[r²SCAN] NaTi5O3 (No. 164): density = 4.47 g/cm³, E_hull (compound itself excluded from the hull) = 31 meV per atom, cohesive energy Ec = 5.59 eV per atom, density of states at the Fermi level = 0.27 per eV per atom
[HSE06] Cs2MgBeAs2 (No. 72): computed bandgap = 1.52 eV
[HSE06] Li8Ge2TeSe7 (No. 31): computed bandgap = 2.69 eV
[r²SCAN+rVV10] Zr4Pt7Zn5 (No. 215): enthalpy of formation = -0.81 eV per atom
[HSE06] ThB2O5 (P21/c): computed bandgap = 6.68 eV
[an optimally tuned hybrid (PBE-based, with a spin-orbit correction)] GeSe2 (germanium diselenide) (No. 43): computed optimally tuned hybrid-functional separation between the lowest direct gap and the fundamental gap = 0.03 eV
[r²SCAN+rVV10] Li4GeTeSe3 (No. 31): total magnetic moment per atom = 0.00 μB/atom
[G0W0 with spin-orbit coupling] Ca4Ta2O9 (No. 165): computed bandgap = 6.99 eV
[r²SCAN+U] MgFeO2 (P21/c): B0 = 169 GPa
[GGA-PBEsol] LiMg4PdF12 (No. 18): B0 = 78 GPa
[r²SCAN+rVV10] TlVO3 (thallium metavanadate) (No. 11): atomic volume = 16.1 A^3/atom
[r²SCAN+rVV10] dolomite-type CaSn(BO3)2(10-14) surface: ionization energy = 6.67 eV
[r²SCAN] YNi4B (No. 191), no spin: atomic volume = 12.2 A^3/atom
[r²SCAN] Ta2NbW2Re4(1 1 2) surface (No. 139): surface energy = 3.31 J/m^2
[HSE06] K3Bi2(AsO4)3 (No. 15): computed min. direct gap = 4.95 eV, computed fundamental gap including spin–orbit effects = 4.25 eV
[r²SCAN] Cr2Al (No. 139): computed bandgap = 0.00 eV
[HSE06] La2W2O9 (Pbcn): computed bandgap = 3.55 eV
[r²SCAN+rVV10] Lu2VO4(AsO4) (No. 119): B0 = 156 GPa
[r²SCAN] LaGa4Ge2 (No. 5): atomic volume = 21.1 A^3/atom
[HSE06+D3] GaAlSb2 (No. 122): computed bandgap = 1.50 eV
[r²SCAN] Lu3Y2Ge3 (P63/mcm): atomic volume = 23.9 A^3/atom
[r²SCAN] Sc6Rh8Pb3(0 0 1) surface (No. 123) (remark: on (001), next to Pb): r2SCAN dissociative adsorption energy of H2O (adjacent fragments) = 1.19 eV
[r²SCAN] Hf2Ti6N8Te (No. 139): total magnetic moment per atom = 0.00 μB/atom
[r²SCAN+rVV10] CsC8Te (P-1): atomic volume = 19.0 A^3/atom